DFT results

We ran DFT (LDA) on tetragonal intermetallic Hf2Zr4Ni3Ru3 in I4/mmm, No. 139 (remark: doubtful: it includes the strain energy of another functional's geometry) and found that its energy of mixing ΔE_mix (reference states: HfZr2Ru3 and HfZr2Ni3, both in space group P4/mmm) is 45.48 meV/atom.